* (010)-oriented β-Ga$_{2}$O$_{3}$ with a hydroxylated surface (terminal OH: 5.8 × 10¹⁴ cm⁻², bridging OH: 5.8 × 10¹⁴ cm⁻²), C atom (in C2H3O2; bonded to 3 H and C) of the adsorbed product of the step OH* + AcOH → OAc* + H2O, coverage = 0.73/nm2: PBEsol ΔSCF on r2SCAN+rVV10 geometries (remark: not checked against measurements; the product may have lower forms) ΔE$_{B}$(C 1s) relative to C coordinated by 3 H and one C in AcOH gas -0.93 eV